HfZrCS [P-3m1, No. 164], neutral C interstitial (C_i), 32-atom supercell
functional: rev-vdW-DF2
average DOS within approximately ±0.4 eV of the Fermi level: 0.253 states/eV per atom

antimony selenide (Sb2Se3) [P2_1/m, No. 11], (010) face, thickness t = 4.0 Å
functional: DFT (LDA)
EA: 4.00 eV
expt.: Sb2Se3 (Pnma): electron affinity = 4.15 eV

MnP-type tungsten phosphide, (010) face, thickness t = 9.7 Å
functional: DFT-HSE06
electron work function: 4.54 eV

copper(II) tantalate (CuTa2O6) [Imm2, No. 44], (100) face, thickness t = 5.7 Å
functional: HSEsol
maximum local spin moment: 0.724 μB

Hf6TiC7 [R-3m, No. 166], neutral Hf vacancy (V_Hf) (site 3 of 3), 42-atom supercell
functional: DFT-r2SCAN
mean outward NN displacement Δr around the defect: 0.119 angstrom
maximum atomic displacement in the host lattice: 0.121 angstrom

RbO4I [I4_1/a, No. 88], (001) face, thickness t = 12.9 Å
functional: DFT-HSE06
EA: 4.21 eV

SrIrZn2 [R3m, No. 160], substitutional Ba impurity at the Sr site (Ba_Sr), 1 out of 8
functional: vdW-DF-C09
remark: doubtful
average DOS within approximately ±0.4 eV of the Fermi level: 0.446 states/eV per atom

NbPdSi [Pnma, No. 62], substitutional Co impurity at the Pd site (Co_Pd), 1 out of 8
functional: DFT-r2SCAN
a: 6.429 angstrom
unit cell dimension b: 3.745 angstrom
lattice parameter c: 7.390 angstrom
average nearest-neighbor distance at the 4-coordinate dopant site: 2.350 angstrom
lattice volume change on a per-atom basis: -1.551 %